DFT results

trigonal GeWS₂Se₂ (#164) was studied in rev-vdW-DF2, where its density of electronic states g(E) within roughly 0.2 eV on either side of the Fermi level equals 0.224 states/eV per atom.
Within WC, WTa (Cmm2) is found to have a density of electronic states g(E) within roughly 0.2 eV on either side of the Fermi level of 0.723 states/eV per atom.
Within r²SCAN, tetragonal CaRhAs (#131) is found to have a density of electronic states g(E) within roughly 0.2 eV on either side of the Fermi level of 0.643 states/eV per atom.
Within rev-vdW-DF2, monoclinic TiAsSe₄ (#10) (in the unit cell of TiAsS₄) is found to have a density of electronic states g(E) within roughly 0.2 eV on either side of the Fermi level of 0.418 states/eV per atom.
Within rev-vdW-DF2, MnN2Se2 (P-3m1) (-1.5% biaxial strain in the (0001) plane) is found to have a density of electronic states g(E) within roughly 0.2 eV on either side of the Fermi level of 0.265 states/eV per atom, a spin polarization ratio near the Fermi energy of -47.87 %, a largest local magnetic moment (spin contribution) of 2.667 μ_B, an elastic strain energy of 2.420 meV/atom and a mean in-plane stress (negative in compression) of -1.164 GPa.
Within PBEsol, C15 ScIr2 (Fd-3m) is found to have a density of electronic states g(E) within roughly 0.2 eV on either side of the Fermi level of 0.720 states/eV per atom, a Hill-averaged shear modulus G_H of 111.2 GPa, a Hill-averaged Young's modulus of 288.9 GPa, an elastic modulus C11 of 347.2 GPa, an elastic modulus C12 of 184.7 GPa and an elastic modulus C44 of 137.3 GPa.
Zr4FeIr3 (I4/mmm) was studied in PBEsol, where its density of electronic states g(E) within roughly 0.2 eV on either side of the Fermi level equals 0.738 states/eV per atom, its spin polarization ratio near the Fermi energy equals 18.80 %, its Hill-averaged shear modulus G_H equals 42.18 GPa, its Hill-averaged Young's modulus equals 117.8 GPa, its elastic modulus C11 equals 261.9 GPa and its elastic modulus C12 equals 143.3 GPa.
CuSnSb2 (I-42d) (at 3 GPa) was studied in PBEsol, where its density of electronic states g(E) within roughly 0.2 eV on either side of the Fermi level equals 0.481 states/eV per atom.